First-principles data

tetragonal Zn3Sn3P4 in I-4m2, no. 119 by r2SCAN+rVV10 -> theoretical band gap 0.00 eV
PbIrO4 in P1 by HSE06 hybrid DFT -> theoretical band gap 0.00 eV
triclinic Ag4RuO5 in P-1, no. 2 by HSE06 hybrid DFT -> theoretical band gap 1.31 eV
Sc2ZrNbN5 in Cmcm, no spin by r2SCAN meta-GGA -> theoretical band gap 0.00 eV
orthorhombic Tl4SnS3 in Pna21, no. 33 by r2SCAN+rVV10 -> theoretical band gap 0.95 eV
YAl(BO3)2 in P63/m by DD-RSH-CAM with spin-orbit coupling -> theoretical band gap 9.42 eV
triclinic SbI2Cl7 in P-1, no. 2 by G0W0 with spin-orbit coupling -> theoretical band gap 2.81 eV
monoclinic Cs2Ag2HgAs2 in C2/m, no. 12 by HSE06 with spin-orbit coupling -> theoretical band gap 2.18 eV
ThCuAsSe in Pnma by r2SCAN meta-GGA -> theoretical band gap 0.19 eV
orthorhombic KGe2N3 in Cmc21, no. 36 by r2SCAN meta-GGA -> theoretical band gap 2.29 eV
tetragonal MnSi2 in I4/mmm, no. 139 by r2SCAN+rVV10 -> theoretical band gap 0.00 eV
tetragonal DyFe4Al8 in I4/mmm, no. 139 by r2SCAN meta-GGA (remark: 4f levels left out) -> theoretical band gap 0.00 eV
NiTiSiO5 in C2/m by r2SCAN+U -> theoretical band gap 3.04 eV
triclinic BaIn2RuO6 in P-1, no. 2 by r2SCAN meta-GGA -> theoretical band gap 0.51 eV
tetragonal HgZnAs4 in P41, no. 76 by r2SCAN+rVV10 -> theoretical band gap 0.68 eV
TaMo2N3 in P-6m2 by r2SCAN meta-GGA -> theoretical band gap 0.00 eV